| compound | space group | case | theory | remark | result |
|---|---|---|---|---|---|
| Y6Al2SiS14 | P3 | at 300 K | r²SCAN | - | a-axis κ_ph within one 100 nm crystallite 1.2 W m⁻¹ K⁻¹; b-axis lattice thermal conductivity of a single 100 nm grain 1.2 W m⁻¹ K⁻¹; intragranular κ_lat along the c axis (grain size 100 nm) 1.4 W m⁻¹ K⁻¹ |
| Na2S·5H2O | Cmcm | - | r2SCAN+rVV10 | - | average on-site harmonic force constant for sodium 62 N/m; average on-site harmonic force constant for oxygen 526 N/m; average on-site harmonic force constant for hydrogen 251 N/m; average on-site harmonic force constant for sulfur 73 N/m |
| Zn2SnSiAs4 | I-42m | at 300 K | r²SCAN | - | frequency at 50% cumulative lattice thermal conductivity for 100 nm grains 65 1/cm; frequency at 90% cumulative lattice thermal conductivity for 100 nm grains 157 1/cm |
| Nd(HCO2)3 (neodymium formate) | R3m | - | r²SCAN | - | optical dielectric constant 2.93; lattice contribution to the permittivity ε_latt 3.84; optical index n 1.71; birefringence magnitude 0.015; reflectivity below the band gap 0.069; electronic part of the polarisability (α_el) 12.3 Å³ per formula unit |
| Mg(BF4)F | C2/c | electrons in the conduction band | HSE06 with spin–orbit coupling | - | thermoelectric power (TEP) at 900 K with doping of 1e+18 per cubic centimetre -573 μV K⁻¹; thermoelectric power (TEP) at 900 K with doping of 1e+19 per cubic centimetre -376 μV K⁻¹; thermoelectric power (TEP) at 900 K with doping of 1e+20 per cubic centimetre -188 μV K⁻¹ |
| CaNiF6 | R-3 | - | r2SCAN+U | - | energy above the convex hull 0.0 meV atom⁻¹; density 3.46 g/cc |
| BaSnSi2O6 | Cmcm | at 300 K | r²SCAN | - | frequency below which phonons contribute 50% of κ_L 53 1/cm; frequency below which phonons contribute 90% of κ_L 399 1/cm |
| Fe2VAl | Fm-3m | electrons | r2SCAN with spin–orbit coupling | The undoped crystal's own electrons and holes change the coefficient by 10 μV/K or more up to 10¹⁹ per cm³ at 300 K, up to 10²⁰ at 600 K and up to 10²⁰ at 900 K, and the second set's often at heavier doping and lower temperature too. Those values hang on the gap, and on giving electrons and holes the same relaxation time | thermoelectric power (TEP) at 900 K with doping of 1e+18 per cubic centimetre -65 μV K⁻¹; thermoelectric power (TEP) at 900 K with doping of 1e+19 per cubic centimetre -76 μV K⁻¹; thermoelectric power (TEP) at 900 K with doping of 1e+20 per cubic centimetre -141 μV K⁻¹; thermoelectric power (TEP) at 900 K with doping of 1e+21 per cubic centimetre -103 μV K⁻¹ |